DFT results

Compound	Symmetry	Method	Computed VBM–CBM gap [eV]
LiAgPbN2	P-4m2	PW91	0.00
trigonal GaAl5N6	P3m1, #156	DFT-PBEsol	2.78